Calculated properties

YTa₃N₆ in P2₁/m | DFT (r2SCAN) | degree of cancellation of the positive thermal expansivity contribution by negative-γ phonon modes at T = 300 K (r2SCAN meta-GGA): 0.00 % | r2SCAN full-QHA average linear CTE at 300 K: 8.9 10⁻⁶/K